DFT results

Formula, Space group, Theory, Formation enthalpy [eV atom⁻¹], experiment
V₃B₄, Immm, r²SCAN, -0.88, formation enthalpy = -486.6 kJ/mol (298 K)
ZnAu₂F₈, P2₁/c, r²SCAN, -1.58, -
SrYO(BO₃), Pnma, r²SCAN, -3.35, -
KGd₂CuS₄, Cmcm, r²SCAN, -1.90, -
UCo, I2₁3, r²SCAN, -0.13, -
KYGeS₄, P2₁, r2SCAN+rVV10, -1.47, -
Bi₄Ti₃O₁₂, Aea2, r²SCAN, -2.29, -
MnGa4O8, C2/m, r2SCAN+U, -2.09, -
CuNbF₆, Fm-3m, r²SCAN, -2.80, -
BaF₄, P2₁/m, r²SCAN, -2.52, -
Cu₂NiMn₃O₈, R-3m, r2SCAN+U, -1.54, -
RbCrF₅, Pmc2₁, r2SCAN+U, -2.88, -